DFT results

Nb6AlIn in Pm-3 by GGA-PBE (remark: doubtful: the cell and its end members may not have kept one structure) => energy of mixing from Nb3Al and Nb3In in the Pm-3n structure 1.217 meV/atom
Hf2ZrSnO8 in Pm by GGA-PBEsol => formation energy -3.22 eV per atom
ordered Ge1.5Si1.5N4 in Pm, aluminum incorporated on the silicon sublattice (Al_Si) (site 2 of 3), 1 in 6 by GGA-PBE (remark: doubtful: the moment doesn't fit the electron count, so bands are partly filled on this k-mesh) => theoretical widest gap near the Fermi level 3.270 eV, theoretical gap between filled and empty levels 0.000 eV
ordered Mg0.5Cd0.5SnO3 in R3 by GGA-PBE => theoretical band gap 1.52 eV
ordered Ga0.4Al0.6As in Cm by DFT-LDA (remark: doubtful: it includes the strain energy of another functional's geometry) => formation energy -0.40 eV per atom
ordered Sb2Se1.5Te1.5 in Pm, sheet, 2 layers by PBE+D3(BJ) => ionization energy 4.67 eV
NiCu5 in C2/m, (010) surface, 3.8 Å film by GGA-PBEsol => mean distance to the nearest neighbour 2.432 Å, distance between the film's outermost nuclei 2.407 Å, shortest distance between two atoms 2.407 Å
ordered Ga0.25Al0.75P in Cc by r²SCAN => lattice constant a 13.39 Å, lattice constant b 7.732 Å, lattice constant c 6.697 Å, β of the conventional cell 109.5 °